Hf8ON2 in C2/m | r2SCAN meta-GGA | volume 16.7 Å³/atom